First-principles data

Crystal & Case & Method & Remark & Cu 2p3/2 BE (vs. E$_{F}$, one-point calibration to experiment) [eV] & Cu 2p3/2 relative binding energy (substrate line set to zero) [eV] & Cu 2p3/2 BE shift from the substrate line (initial-state part only) [eV] & Relaxation contribution to the Cu 2p3/2 chemical shift with respect to the substrate peak [eV] \\
\hline
clean Cu(111) & surface Cu atom (bonded to 9 Cu, and to Cl of the adsorbate; level with the adsorbate-free surface's top heavy atom; one of 2 alike) beside intact adsorbed CCl4, coverage 1.14 per nm² & r2SCAN ΔSCF on r2SCAN+rVV10 geometries & its lab check passed, but had no case like this; at best metastable, as a reacted form is lower & 932.63 & -0.17 & -0.26 & 0.09 \\